Computed values

r2SCAN with spin–orbit coupling run on C20H20S4Sn (I-4) finished: energy separation of the spin-split valence bands = 2 meV, CB spin splitting = 0.00 meV
r2SCAN with spin–orbit coupling run on PtLa3K3O8 (No. 166) finished: energy separation of the spin-split valence bands = 0.00 meV, valence-band linear Rashba/Dresselhaus spin-splitting coefficient = 0.00 eV Å, CB spin splitting = 0.00 meV, conduction-band spin-splitting coefficient α = 0.00 eV Å
r2SCAN with spin–orbit coupling run on KNaLaCl5 (C2/c) finished: energy separation of the spin-split valence bands = 0.00 meV, valence-band linear Rashba/Dresselhaus spin-splitting coefficient = 0.00 eV Å, CB spin splitting = 0.00 meV, conduction-band spin-splitting coefficient α = 0.00 eV Å
r2SCAN with spin–orbit coupling run on C20H20CdN2O8 (P-1) finished: energy separation of the spin-split valence bands = 0.00 meV, valence-band linear Rashba/Dresselhaus spin-splitting coefficient = 0.00 eV Å, CB spin splitting = 0.00 meV, conduction-band spin-splitting coefficient α = 0.00 eV Å
r2SCAN with spin–orbit coupling run on C4H14N2O16Se6Zn2 (No. 2) finished: energy separation of the spin-split valence bands = 0.00 meV, valence-band linear Rashba/Dresselhaus spin-splitting coefficient = 0.00 eV Å, CB spin splitting = 0.00 meV, conduction-band spin-splitting coefficient α = 0.00 eV Å
r2SCAN with spin–orbit coupling run on C18H14BrNO (No. 4) finished: energy separation of the spin-split valence bands = 0.00 meV, CB spin splitting = 0.00 meV
r2SCAN with spin–orbit coupling run on C14H10BrN3 (No. 9) finished: energy separation of the spin-split valence bands = 0.00 meV, CB spin splitting = 0.00 meV
r2SCAN with spin–orbit coupling run on Bi2Se3 (No. 12) finished: energy separation of the spin-split valence bands = 0.00 meV, valence-band linear Rashba/Dresselhaus spin-splitting coefficient = 0.00 eV Å, CB spin splitting = 0.00 meV, conduction-band spin-splitting coefficient α = 0.00 eV Å
r2SCAN with spin–orbit coupling run on C26H32CaN2O14P2 (No. 2) finished: energy separation of the spin-split valence bands = 0.00 meV, valence-band linear Rashba/Dresselhaus spin-splitting coefficient = 0.00 eV Å, CB spin splitting = 0.00 meV, conduction-band spin-splitting coefficient α = 0.00 eV Å
r2SCAN with spin–orbit coupling run on HfHg3S2Cl6 (No. 14) finished: energy separation of the spin-split valence bands = 0.00 meV, valence-band linear Rashba/Dresselhaus spin-splitting coefficient = 0.00 eV Å, CB spin splitting = 0.00 meV, conduction-band spin-splitting coefficient α = 0.00 eV Å
r2SCAN with spin–orbit coupling run on Rb6Pd3Br4Cl8 (Amm2) finished: energy separation of the spin-split valence bands = 0.00 meV, CB spin splitting = 0.00 meV
r2SCAN with spin–orbit coupling run on LiMgInMo3O12 (P-1) finished: energy separation of the spin-split valence bands = 0.00 meV, valence-band linear Rashba/Dresselhaus spin-splitting coefficient = 0.00 eV Å, CB spin splitting = 0.00 meV, conduction-band spin-splitting coefficient α = 0.00 eV Å
r2SCAN with spin–orbit coupling run on PaScBa2S6 (No. 14) finished: energy separation of the spin-split valence bands = 0.00 meV, valence-band linear Rashba/Dresselhaus spin-splitting coefficient = 0.00 eV Å, CB spin splitting = 0.00 meV, conduction-band spin-splitting coefficient α = 0.00 eV Å
r2SCAN with spin–orbit coupling run on TiHSeBr (No. 160) finished: energy separation of the spin-split valence bands = 130 meV, CB spin splitting = 16 meV
r2SCAN with spin–orbit coupling run on C16H16N6 (No. 14) finished: energy separation of the spin-split valence bands = 0.00 meV, valence-band linear Rashba/Dresselhaus spin-splitting coefficient = 0.00 eV Å, CB spin splitting = 0.00 meV, conduction-band spin-splitting coefficient α = 0.00 eV Å
r2SCAN with spin–orbit coupling run on CuAgY2O4 (No. 187) finished: energy separation of the spin-split valence bands = 8 meV, CB spin splitting = 0.00 meV
r2SCAN with spin–orbit coupling run on Ca5Sb2Te2 (Cmce) finished: energy separation of the spin-split valence bands = 0.00 meV, valence-band linear Rashba/Dresselhaus spin-splitting coefficient = 0.00 eV Å, CB spin splitting = 0.00 meV, conduction-band spin-splitting coefficient α = 0.00 eV Å
r2SCAN with spin–orbit coupling run on MoN2 (No. 194) finished: energy separation of the spin-split valence bands = 0.00 meV, valence-band linear Rashba/Dresselhaus spin-splitting coefficient = 0.00 eV Å, CB spin splitting = 0.00 meV, conduction-band spin-splitting coefficient α = 0.00 eV Å
r2SCAN with spin–orbit coupling run on Tl5IBr4 (I4/mmm) finished: energy separation of the spin-split valence bands = 0.00 meV, valence-band linear Rashba/Dresselhaus spin-splitting coefficient = 0.00 eV Å, CB spin splitting = 0.00 meV, conduction-band spin-splitting coefficient α = 0.00 eV Å
r2SCAN with spin–orbit coupling run on TlSbO2 (No. 15) finished: energy separation of the spin-split valence bands = 0.00 meV, valence-band linear Rashba/Dresselhaus spin-splitting coefficient = 0.00 eV Å, CB spin splitting = 0.00 meV, conduction-band spin-splitting coefficient α = 0.00 eV Å
r2SCAN with spin–orbit coupling run on RbAgScCl5 (C2/c) finished: energy separation of the spin-split valence bands = 0.00 meV, valence-band linear Rashba/Dresselhaus spin-splitting coefficient = 0.00 eV Å, CB spin splitting = 0.00 meV, conduction-band spin-splitting coefficient α = 0.00 eV Å
r2SCAN with spin–orbit coupling run on Ba2TiO6Te (No. 146) finished: energy separation of the spin-split valence bands = 0.00 meV, CB spin splitting = 18 meV, conduction-band spin-splitting coefficient α = 0.20 eV Å
r2SCAN with spin–orbit coupling run on Li5BS4 (No. 59) finished: energy separation of the spin-split valence bands = 0.00 meV, valence-band linear Rashba/Dresselhaus spin-splitting coefficient = 0.00 eV Å, CB spin splitting = 0.00 meV, conduction-band spin-splitting coefficient α = 0.00 eV Å
r2SCAN with spin–orbit coupling run on Zn2FeCaH8 (No. 147) finished: energy separation of the spin-split valence bands = 0.00 meV, valence-band linear Rashba/Dresselhaus spin-splitting coefficient = 0.00 eV Å, CB spin splitting = 0.00 meV, conduction-band spin-splitting coefficient α = 0.00 eV Å